DFT results

PBEsol predicts that a (110)-oriented surface of chalcopyrite silver aluminium sulfide (No. 122) (9.9 Å film) has a theoretical band gap of 2.0 eV. In the lab, bulk AgAlS2 (chalcopyrite, I-42d) shows a band gap of 3.13 eV. LDA gives a (10-10)-oriented surface of GeN6Si2Zn3 (No. 157) (14.0 Å film) an ionization potential of 5.4 eV. revPBE+D3(BJ) predicts that Cd3ZnTe4 (Cm) has a theoretical smallest direct gap of 0.948 eV. PBEsol gives a (11-20)-oriented surface of cobalt aluminide (No. 187) (6.8 Å film) a surface energy of 2.3 J/m².